We ran rev-vdW-DF2 on the reaction (Cp)* → cyclo[CCHCHCHCH]* + H* on Rh(111) precovered with 4.0 CO per nm² (1.01 nm² cell) and found that its transition-state C–H bond length for the bond being broken is 1.72 Å, its magnitude of the imaginary vibrational wavenumber at the saddle point, slab kept rigid is 780 1/cm, its net QTAIM charge on the adsorbate in the transition state is -0.03 e and its zero-point energy correction to the forward activation energy is -0.18 eV. When the reaction CHC* → C2* + H* on Co(0001) is calculated with rev-vdW-DF2, the transition-state C–H bond length for the bond being broken is 1.69 Å, the magnitude of the imaginary vibrational wavenumber at the saddle point, slab kept rigid is 852 1/cm, the net QTAIM charge on the adsorbate in the transition state is -0.97 e and the zero-point energy correction to the forward activation energy is -0.15 eV. We ran rev-vdW-DF2 on the reaction Ni(tmeda)Cl2* → Ni(CH3N(CH3)CH2CHN(CH3)CH3)Cl2* + H* on Al/Ni-terminated NiAl(110) (tmeda: tetramethylethylenediamine) and found that its transition-state C–H bond length for the bond being broken is 2.07 Å, its magnitude of the imaginary vibrational wavenumber at the saddle point, slab kept rigid is 319 1/cm, its net QTAIM charge on the adsorbate in the transition state is -0.70 e and its zero-point energy correction to the forward activation energy is -0.26 eV. When the elementary step CHC(CF3)O* + * → CC(CF3)O* + H* on Ru(0001) is calculated with rev-vdW-DF2, the transition-state C–H bond length for the bond being broken is 1.64 Å, the magnitude of the imaginary vibrational wavenumber at the saddle point, slab kept rigid is 854 1/cm, the net QTAIM charge on the adsorbate in the transition state is -1.01 e and the zero-point energy correction to the forward activation energy is -0.13 eV. When the reaction CH3NCCH2* → CH2CNCH2* + H* on Si-terminated NiSi2(111) is calculated with rev-vdW-DF2, the transition-state C–H bond length for the bond being broken is 1.76 Å, the magnitude of the imaginary vibrational wavenumber at the saddle point, slab kept rigid is 603 1/cm, the net QTAIM charge on the adsorbate in the transition state is -2.12 e and the zero-point energy correction to the forward activation energy is -0.16 eV. When the reaction TaCp(CO)4* → Ta(cyclo[CCHCHCHCH])(CO)4* + H* on Si-terminated TaSi2(10-12) is calculated with rev-vdW-DF2 (remark: the surface itself rearranges), the transition-state C–H bond length for the bond being broken is 1.50 Å, the magnitude of the imaginary vibrational wavenumber at the saddle point, slab kept rigid is 777 1/cm, the net QTAIM charge on the adsorbate in the transition state is -2.06 e and the zero-point energy correction to the forward activation energy is -0.20 eV. We ran rev-vdW-DF2 on the elementary step CH4* + * → CH3* + H* on Mo(321) and found that its transition-state C–H bond length for the bond being broken is 1.43 Å, its magnitude of the imaginary vibrational wavenumber at the saddle point, slab kept rigid is 1015 1/cm, its net QTAIM charge on the adsorbate in the transition state is -0.33 e and its zero-point energy correction to the forward activation energy is -0.14 eV. When the Ir(CH2CHCH2)2 + O → Ir(CH2CHCH2)(CH2CCH2) + OH reaction with all species adsorbed on Ir(111) is calculated with rev-vdW-DF2 (remark: the barrier may be far too high, as the path may not begin at the reactant's lowest pose), the transition-state C–H bond length for the bond being broken is 1.30 Å, the H–O distance in the transition state, forming bond is 1.32 Å, the magnitude of the imaginary vibrational wavenumber at the saddle point, slab kept rigid is 1250 1/cm, the net QTAIM charge on the adsorbate in the transition state is -0.53 e and the zero-point energy correction to the forward activation energy is -0.14 eV. When the reaction HCHO* → HCO* + H* on Al/Ir-terminated IrAl(110) is calculated with rev-vdW-DF2, the transition-state C–H bond length for the bond being broken is 1.16 Å, the magnitude of the imaginary vibrational wavenumber at the saddle point, slab kept rigid is 193 1/cm, the net QTAIM charge on the adsorbate in the transition state is -0.83 e and the zero-point energy correction to the forward activation energy is -0.09 eV. When the reaction CH2* → CH* + H* on Al-terminated RuAl(100) is calculated with rev-vdW-DF2, the transition-state C–H bond length for the bond being broken is 1.90 Å, the magnitude of the imaginary vibrational wavenumber at the saddle point, slab kept rigid is 722 1/cm, the net QTAIM charge on the adsorbate in the transition state is -1.88 e and the zero-point energy correction to the forward activation energy is -0.15 eV. We ran rev-vdW-DF2 on the reaction CH3CCH* → CH3CC* + H* on Si-terminated Mo3Si(110) and found that its transition-state C–H bond length for the bond being broken is 1.67 Å, its magnitude of the imaginary vibrational wavenumber at the saddle point, slab kept rigid is 713 1/cm, its net QTAIM charge on the adsorbate in the transition state is -1.77 e and its zero-point energy correction to the forward activation energy is -0.14 eV. We ran rev-vdW-DF2 on the reaction Co(acac)2* → Co(CH3C(O)CHC(CH2)O)(acac)* + H* on Co/Si-terminated CoSi(100) (acac: acetylacetonate) and found that its transition-state C–H bond length for the bond being broken is 1.59 Å, its magnitude of the imaginary vibrational wavenumber at the saddle point, slab kept rigid is 792 1/cm, its net QTAIM charge on the adsorbate in the transition state is -0.61 e and its zero-point energy correction to the forward activation energy is -0.12 eV. When the reaction cyclo[CH2CH2CH2CHCHCH]* → chd* + H* on Mo/N-terminated β-Mo2N(001) (chd: 1,3-cyclohexadiene) is calculated with rev-vdW-DF2, the transition-state C–H bond length for the bond being broken is 1.61 Å, the magnitude of the imaginary vibrational wavenumber at the saddle point, slab kept rigid is 881 1/cm, the net QTAIM charge on the adsorbate in the transition state is -0.95 e and the zero-point energy correction to the forward activation energy is -0.14 eV. We ran rev-vdW-DF2 on the reaction C2H5* + O* → C2H4* + OH* on Cu(111) and found that its transition-state C–H bond length for the bond being broken is 1.28 Å, its H–O distance in the transition state, forming bond is 1.31 Å, its magnitude of the imaginary vibrational wavenumber at the saddle point, slab kept rigid is 1159 1/cm, its net QTAIM charge on the adsorbate in the transition state is -0.79 e and its zero-point energy correction to the forward activation energy is -0.13 eV. When the cyclo[CH2CH2CH2CH2CH](a) → cyclo[CH2CH2CH2CHCH](a) + H(a) step on an Al3Ti(110) slab with Al termination is calculated with rev-vdW-DF2, the transition-state C–H bond length for the bond being broken is 1.66 Å, the magnitude of the imaginary vibrational wavenumber at the saddle point, slab kept rigid is 813 1/cm, the net QTAIM charge on the adsorbate in the transition state is -0.82 e and the zero-point energy correction to the forward activation energy is -0.19 eV. When the reaction chd* → cyclo[CH2CHCHCHCHCH]* + H* on Si-terminated tetragonal MoSi2(112) (chd: 1,3-cyclohexadiene) is calculated with rev-vdW-DF2, the transition-state C–H bond length for the bond being broken is 1.50 Å, the magnitude of the imaginary vibrational wavenumber at the saddle point, slab kept rigid is 1007 1/cm, the net QTAIM charge on the adsorbate in the transition state is -0.76 e and the zero-point energy correction to the forward activation energy is -0.20 eV. We ran rev-vdW-DF2 on the elementary step CH3CH2CH3* + * → CH3CH2CH2* + H* on W(110) and found that its transition-state C–H bond length for the bond being broken is 1.55 Å, its magnitude of the imaginary vibrational wavenumber at the saddle point, slab kept rigid is 1002 1/cm, its net QTAIM charge on the adsorbate in the transition state is -0.37 e and its zero-point energy correction to the forward activation energy is -0.16 eV. When CH3CH2CH* -> CH3CH2C* + H* on IrSi(011) with Si termination, in the b < a < c setting is calculated with rev-vdW-DF2, the transition-state C–H bond length for the bond being broken is 1.62 Å, the magnitude of the imaginary vibrational wavenumber at the saddle point, slab kept rigid is 761 1/cm, the net QTAIM charge on the adsorbate in the transition state is -0.80 e and the zero-point energy correction to the forward activation energy is -0.14 eV. When *CH2CHCHC → *CHCHCHC + *H on the N/Ti-terminated TiN(100) facet is calculated with rev-vdW-DF2, the transition-state C–H bond length for the bond being broken is 1.49 Å, the magnitude of the imaginary vibrational wavenumber at the saddle point, slab kept rigid is 1106 1/cm, the net QTAIM charge on the adsorbate in the transition state is -0.39 e and the zero-point energy correction to the forward activation energy is -0.13 eV. We ran rev-vdW-DF2 on C2H2* ⟶ CHC* + H* at the Al-terminated (110) facet of γ-phase TiAl and found that its transition-state C–H bond length for the bond being broken is 1.61 Å, its magnitude of the imaginary vibrational wavenumber at the saddle point, slab kept rigid is 808 1/cm, its net QTAIM charge on the adsorbate in the transition state is -2.81 e and its zero-point energy correction to the forward activation energy is -0.14 eV. We ran rev-vdW-DF2 on the reaction acac* → CH3C(O)CHC(CH2)O* + H* on Al/Co-terminated CoAl(110) (acac: acetylacetonate) and found that its transition-state C–H bond length for the bond being broken is 1.50 Å, its magnitude of the imaginary vibrational wavenumber at the saddle point, slab kept rigid is 813 1/cm, its net QTAIM charge on the adsorbate in the transition state is -1.98 e and its zero-point energy correction to the forward activation energy is -0.12 eV. We ran rev-vdW-DF2 on the reaction NiCp2* → Ni(cyclo[CCHCHCHCH])(Cp)* + H* on Ni/Si-terminated NiSi(111) precovered with 2.6 H per nm² (1.54 nm² of surface per periodic cell) and found that its transition-state C–H bond length for the bond being broken is 1.55 Å, its magnitude of the imaginary vibrational wavenumber at the saddle point, slab kept rigid is 852 1/cm, its net QTAIM charge on the adsorbate in the transition state is -0.67 e and its zero-point energy correction to the forward activation energy is -0.20 eV. When the reaction Cu(hfac)(vtms)* → Cu(CF3C(O)CC(CF3)O)(vtms)* + H* on Al-terminated θ-CuAl2(001) precovered with 5.5 CH3 per nm² (1.83 nm² cell, hfac: hexafluoroacetylacetonate, vtms: vinyltrimethylsilane, SiC5H12) is calculated with rev-vdW-DF2 (remark: the surface itself rearranges; the layer rearranges into a higher form than its reference, and a lower one may exist), the transition-state C–H bond length for the bond being broken is 1.52 Å, the magnitude of the imaginary vibrational wavenumber at the saddle point, slab kept rigid is 829 1/cm, the net QTAIM charge on the adsorbate in the transition state is -3.50 e and the zero-point energy correction to the forward activation energy is -0.22 eV. We ran rev-vdW-DF2 on CH2N(ads) → HCN(ads) + H(ads) on HfSi(210) (Si termination, b < c < a setting) and found that its transition-state C–H bond length for the bond being broken is 1.55 Å, its magnitude of the imaginary vibrational wavenumber at the saddle point, slab kept rigid is 612 1/cm, its net QTAIM charge on the adsorbate in the transition state is -1.22 e and its zero-point energy correction to the forward activation energy is -0.18 eV.